{"formula": "RbZnInBr6 (rubidium zinc indium bromide)", "sg": "P312", "xc": "PBEsol", "calculated VBM–CBM gap [eV]": 2.7}